Calculated properties

When Ca2LaS3 in P-3m1 is calculated with HSE06 (remark: without LO-TO splitting), the highest optical phonon frequency at Γ is 306 cm^-1.

When Nb1 Ni1 Ta1 Zn1 in P4mm is calculated with PBEsol, the Debye temperature from elastic wave velocities is 269.2 K.